{"formula": "CdZn2In2O6", "sg": "R3m, no. 160", "case": "Au dopant on a Zn site (site 1 of 2), 1 out of 8", "xc": "vdW-DF-cx", "remark": "doubtful: the moment doesn't fit the electron count, so bands are partly filled on this k-mesh", "net μ_spin per cell [μB]": 0.556, "largest atomic spin magnetic moment [μB]": 0.233}
{"formula": "ZnGeN2", "sg": "P3m1, no. 156", "case": "neutral Zn-on-Ge antisite defect, supercell of 36 atoms", "xc": "DFT-LDA", "net μ_spin per cell [μB]": 0.000, "largest atomic spin magnetic moment [μB]": 0.000}
{"formula": "CrF3", "sg": "R-3c, no. 167", "case": "neutral H in an interstitial position, supercell of 32 atoms", "xc": "DFT (PBEsol)", "net μ_spin per cell [μB]": 25, "largest atomic spin magnetic moment [μB]": 3.006}
{"formula": "CrO3", "sg": "Ama2, no. 40", "case": "Cl dopant on an O site (site 3 of 3), 1 out of 24", "xc": "r2SCAN+rVV10", "net μ_spin per cell [μB]": 1, "largest atomic spin magnetic moment [μB]": 0.334}
{"formula": "Na3BN2", "sg": "P21/c, no. 14", "case": "neutral missing Na atom (4-fold site), supercell of 24 atoms", "xc": "DFT (r2SCAN)", "net μ_spin per cell [μB]": 1, "largest atomic spin magnetic moment [μB]": 0.151}
{"formula": "spinel Si3N4", "case": "neutral missing N atom, supercell of 28 atoms", "xc": "DFT (PBE)", "remark": "doubtful", "net μ_spin per cell [μB]": 0.332, "largest atomic spin magnetic moment [μB]": 0.063}
{"formula": "Mg5CdO6", "sg": "C2/m, no. 12", "case": "neutral missing Mg atom (site 2 of 3), supercell of 24 atoms", "xc": "PBE0", "net μ_spin per cell [μB]": 2, "largest atomic spin magnetic moment [μB]": 0.244}
{"formula": "Mn5Si3-type V5Si3", "case": "Mo dopant on a vanadium site (8-fold site), 1 out of 20", "xc": "DFT (r2SCAN)", "remark": "doubtful", "net μ_spin per cell [μB]": 8.097}
{"formula": "SnO", "sg": "Pmn21", "case": "Cl substituting for O, 1 in 16", "xc": "DFT-LDA", "remark": "doubtful", "net μ_spin per cell [μB]": 0.442, "largest atomic spin magnetic moment [μB]": 0.090}
{"formula": "Sc3InN4", "sg": "I4/mmm", "case": "neutral N interstitial, 32-atom cell", "xc": "DFT (PBE)", "net μ_spin per cell [μB]": 1, "largest atomic spin magnetic moment [μB]": 0.236}
{"formula": "ordered Ge0.875Si0.125", "sg": "P3m1, no. 156", "case": "Mn dopant on a Si site, 1 out of 4", "xc": "PW91", "remark": "doubtful: the moment doesn't fit the electron count, so bands are partly filled on this k-mesh", "net μ_spin per cell [μB]": 3.227, "largest atomic spin magnetic moment [μB]": 3.113}
{"formula": "K2Sb2ZrS6", "sg": "P-3", "case": "neutral Sb vacancy, 33-atom cell", "xc": "DFT (r2SCAN)", "remark": "doubtful", "net μ_spin per cell [μB]": 1}